| formula | space group | system | theory | E<sub>f</sub> [eV] |
|---|---|---|---|---|
| Ti<sub>10</sub>PtSb<sub>5</sub> | I422 | neutral titanium antisite on the antimony site (next to 2 Pt and 8 Ti), 32-atom simulation cell, with respect to the elemental phases | MACE-MPA-0 (machine-learned potential) | 1.10 |